Calculated properties

When boron on a lattice site adjacent to gallium on a lattice site in Si (elemental silicon) (q = -1, S = 1/2, approximately C_3v symmetry) is calculated with PBEsol on HSE06 geometries (remark: probably depends on the cell's size), the total spin-up minus spin-down population of the B atoms is 0.13 electrons, the total spin-up minus spin-down population of the Ga atoms is 0.06 electrons and the total spin-up minus spin-down population of the Si atoms is 0.81 electrons.